Computed values

r2SCAN meta-GGA predicts that ZnCoF6 (space group R-3) has a volume of 12 Å^3/atom.
HSE06 hybrid DFT predicts that tetragonal ZnIn$_{2}$GeAs$_{4}$ (space group I$\bar{4}$2m) has a minimum vertical separation between the two lowest conduction bands near the CBM (HSE06, up to 5 eV) of 1.27 eV.
Boltzmann equation in PET-OMat, on a structure that the potential relaxed and DFT didn't predicts that α-MnMoO$_{4}$ (space group C2/m) (temperature: 300) has an average phonon linewidth-to-frequency ratio at 300 K from the Boltzmann transport equation with a machine-learned interatomic potential of 6.86 %, a relative weight of the Wigner coherence term in κ$_{lat}$ at 300 K (BTE with an ML interatomic potential) of 33.46 %, a four-phonon scattering fraction for heat-carrying phonons at 300 K (BTE, MLIP) of 24.0 % and a phonon MFP at 50% of cumulative κ$_{L}$ at 300 K from the Boltzmann transport equation with an MLIP of 9.0 nm.
r2SCAN meta-GGA gives tetragonal Li$_{2}$EuSiTe$_{4}$ (space group I$\bar{4}$2m) a net magnetization of 0.0 Bohr magnetons per atom.
Meep, on r2SCAN with the gap of HSE06 predicts that PdSiS3 (space group C2/m) has a wire-grid polarizer extinction ratio at 365 nm of 8.9 dB and a wire grid polarizer transmission (365 nm) of 83 %.
r2SCAN+rVV10 with independent particles and HSE06's gap, where absorption reaches 1 per μm gives tetragonal Mg$_{2}$HgZnS$_{4}$ (space group I$\bar{4}$2m) an E(α = 1 μm⁻¹) of 2.86 eV.
r2SCAN meta-GGA gives CaPd8 (space group I4/mmm) a formation energy of -0.2 eV/atom.
r2SCAN meta-GGA predicts that hexagonal NiPdGe (space group P$\bar{6}$2m) has a volume of 13 Å^3/atom.
r2SCAN meta-GGA gives monoclinic NbMo$_{4}$ (space group C2/m) a transport spin polarization (negative if minority spins dominate) of 0.00 %, a min. plasma freq. over all directions of 7.55 eV, a maximum plasma frequency over all directions of 7.81 eV, a ρ$_{0λ}$ of 7.6 10⁻¹⁶ Ω m², a ρλ along the best axis of 7.1 10⁻¹⁶ Ω m² and a ρλ figure of merit along the least favorable axis of 7.8 10⁻¹⁶ Ω m².
r2SCAN0 gives pyrochlore Y$_{2}$Hf$_{2}$O$_{7}$ a net magnetization of 0.0 Bohr magnetons per atom.
r2SCAN+rVV10 predicts that the (101) surface of PrRhIn4 (space group Pmma) has a surface formation energy of 1.1 J/m².
QSGW with the vertex predicts that orthorhombic CuSbS (space group Pnma) has a vertex-corrected QSGW band gap of 0.64 eV and a minimum direct band gap from QSGW with vertex corrections of 0.69 eV.